DFT results

MACE-MPA-0 (machine-learned potential) run on SnSiO₄ [No. 113], neutral Si vacancy defect (VSi), 24-atom simulation cell, with respect to the elemental phases finished: defect formation energy = 12.74 eV
rev-vdW-DF2 run on WMo₂ [No. 69] finished: density of states within about 0.2 eV of the Fermi level = 0.587 states/eV per atom, mean Fermi velocity = 7.372 10⁵ m/s
PBE0@PBE run on Li₂CdZnP₂ [No. 160], (112̄0)-oriented surface, 6.3 Å slab finished: ionization potential = 5.16 eV
DFT (PBE) run on NaLi₃Ta₂Nb₂O₁₂ [No. 8] finished: volume = 15.1 Å³ per atom